Calculated properties

Compound & Symmetry & Case & Functional & Remark & Result \\
\hline
CaCo6As4 & P-6m2 & substitutional Ni impurity at the Co site (Ni_Co) (11-fold site), 1 out of 18 & DFT-PBEsol & - & density of states within about 0.4 eV of the Fermi energy 0.681 states/eV per atom \\
BaSr & I4_1/amd & (001) facet, 9.6-Å-thick slab & hybrid DFT (HSE06) & - & WF 2.45 eV \\
Zn6Se5Te & P31m & - & DFT-PBEsol & doubtful & static dielectric constant κ 10.3 \\
ZrTe2 & C2/m & (001) facet, 14.5-Å-thick slab & DFT (r2SCAN) & - & density of states within about 0.2 eV of the Fermi energy 0.267 states/eV per atom \\